Crystal; Space group; System; Theory; Remark; E_surf [J/m²]
Ag2CdSiS3Se; Cm; (010) surface, 3.9 Å film; HISS+SOC; doubtful: it includes the strain energy of another functional's geometry; 0.41
(100) WPtNi surface; I4mm; 6.8 Å film; DFT-PBEsol; -; 3.05